Calculated properties

Task: estimate the PET-OMat-S (machine-learned potential) result for TaVAu₄Ni₂ (space group C222).
Answer: minimum optical phonon frequency ω_min at the Γ point (imaginary modes negative) 46.38 cm-1

Task: estimate the EAM (force field) result for TaPt2Ni (space group I4/mmm) (remark: doubtful: it relaxed to a cell whose proportions differ from the given one's by over 8%).
Answer: minimum optical phonon frequency ω_min at the Γ point (imaginary modes negative) 95.07 cm-1

Task: estimate the SevenNet-0 (machine-learned potential) result for Sc₃InO (space group Pm-3m).
Answer: minimum optical phonon frequency ω_min at the Γ point (imaginary modes negative) 73.35 cm-1

Task: estimate the PBEsol result for La₃CP (space group Cmcm).
Answer: minimum optical phonon frequency ω_min at the Γ point (imaginary modes negative) 45.84 cm-1

Q: What does GFN1-xTB (tight binding) give for Ga₂Al₂P₃Sb (space group Cm)?
A: The minimum optical phonon frequency ω_min at the Γ point (imaginary modes negative) is 40.05 cm-1.

Task: estimate the HSE06 result for Hf₃Pt₅ (space group Pbam).
Answer: minimum optical phonon frequency ω_min at the Γ point (imaginary modes negative) 25.57 cm-1

Task: estimate the PET-OMat-S (machine-learned potential) result for TiRuPd2Si5 (space group P3m1).
Answer: minimum optical phonon frequency ω_min at the Γ point (imaginary modes negative) 65.46 cm-1

Task: estimate the PBEsol result for AgHg₂GaTe₄ (space group I-4).
Answer: minimum optical phonon frequency ω_min at the Γ point (imaginary modes negative) 24.17 cm-1

Q: What does MACE-MPA-0 (machine-learned potential) give for LiTiIrSi (space group F-43m)?
A: The minimum optical phonon frequency ω_min at the Γ point (imaginary modes negative) is 188.1 cm-1.

Q: What does PET-MAD-S 1.6 (machine-learned potential) give for BaYPb (space group I4/mmm)?
A: The minimum optical phonon frequency ω_min at the Γ point (imaginary modes negative) is 49.71 cm-1.

Task: estimate the SevenNet-0 (machine-learned potential) result for Cs₂Zn₂BiP (space group P-6m2).
Answer: minimum optical phonon frequency ω_min at the Γ point (imaginary modes negative) -31.06 cm-1

Q: What does optB88-vdW give for HfSnSe4 (space group P-3m1) (+2% biaxial strain in the (0001) plane, other dimensions held)?
A: The minimum optical phonon frequency ω_min at the Γ point (imaginary modes negative) is 15.61 cm-1.

Q: What does PET-OMat-S (machine-learned potential) give for WCo₇ (space group I4/mmm)?
A: The minimum optical phonon frequency ω_min at the Γ point (imaginary modes negative) is 130.9 cm-1.

Q: What does PET-OMAD-S (machine-learned potential) give for W₂MoGa₂ (space group P4/mbm)?
A: The minimum optical phonon frequency ω_min at the Γ point (imaginary modes negative) is 37.08 cm-1.

Task: estimate the PET-OMAD-S (machine-learned potential) result for Sc₃Cu₂Cd (space group P4/mmm).
Answer: minimum optical phonon frequency ω_min at the Γ point (imaginary modes negative) 85.21 cm-1

Task: estimate the r²SCAN result for Ag₅HCl₄ (space group I4/mmm).
Answer: minimum optical phonon frequency ω_min at the Γ point (imaginary modes negative) -329.1 cm-1

Task: estimate the PBEsol result for Pd7Cd (space group Fm-3m).
Answer: minimum optical phonon frequency ω_min at the Γ point (imaginary modes negative) 97.35 cm-1

Task: estimate the HSE06+D3(BJ) result for carbon ditelluride (CTe₂) (space group Cmce) (1.5 GPa).
Answer: minimum optical phonon frequency ω_min at the Γ point (imaginary modes negative) 46.15 cm-1

Q: What does PET-OMat-S (machine-learned potential) give for In4Se3S2 (space group C2/m)?
A: The minimum optical phonon frequency ω_min at the Γ point (imaginary modes negative) is 50.55 cm-1.

Q: What does MACE-MPA-0 (machine-learned potential) give for AgMnS2 (space group P63/mmc)?
A: The minimum optical phonon frequency ω_min at the Γ point (imaginary modes negative) is 33.48 cm-1.

Task: estimate the rVV10 result for C₃₂H₂₆P₂O₄ (space group P-1).
Answer: minimum optical phonon frequency ω_min at the Γ point (imaginary modes negative) 42.77 cm-1

Q: What does MACE-MPA-0 (machine-learned potential) give for Ti₃VMoN₅ (space group R3m)?
A: The minimum optical phonon frequency ω_min at the Γ point (imaginary modes negative) is 95.04 cm-1.

Task: estimate the SevenNet-0 (machine-learned potential) result for IrYF₆ (space group R-3).
Answer: minimum optical phonon frequency ω_min at the Γ point (imaginary modes negative) 92.95 cm-1

Q: What does rev-vdW-DF2 give for Pb₂TeSe₆ (space group P-31m)?
A: The minimum optical phonon frequency ω_min at the Γ point (imaginary modes negative) is -63.21 cm-1.

Q: What does PBEsol give for Hf5Mn4Fe (space group P4/mmm)?
A: The minimum optical phonon frequency ω_min at the Γ point (imaginary modes negative) is 43.11 cm-1.

Task: estimate the PBEsol result for RbNa₂Bi (space group Pmmn).
Answer: minimum optical phonon frequency ω_min at the Γ point (imaginary modes negative) 39.12 cm-1

Task: estimate the N12 result for Nb₂CuAl₃ (space group R-3m).
Answer: minimum optical phonon frequency ω_min at the Γ point (imaginary modes negative) 159.0 cm-1

Q: What does PET-MAD-S 1.6 (machine-learned potential) give for ordered W₀.₇₅Mo₀.₂₅O₃ (space group Pmmm)?
A: The minimum optical phonon frequency ω_min at the Γ point (imaginary modes negative) is -334.4 cm-1.

Task: estimate the MACE-MPA-0 (machine-learned potential) result for Ag₂Cu₇ (space group Immm).
Answer: minimum optical phonon frequency ω_min at the Γ point (imaginary modes negative) 55.04 cm-1

Task: estimate the EAM (force field) result for TiCo₃CuAl (space group Amm2).
Answer: minimum optical phonon frequency ω_min at the Γ point (imaginary modes negative) -32.35 cm-1

Q: What does SG4 give for CsRbHg₄As₂ (space group Pmm2)?
A: The minimum optical phonon frequency ω_min at the Γ point (imaginary modes negative) is 22.60 cm-1.

Task: estimate the PBEsol result for ZrRuCoGa (space group F-43m).
Answer: minimum optical phonon frequency ω_min at the Γ point (imaginary modes negative) 193.6 cm-1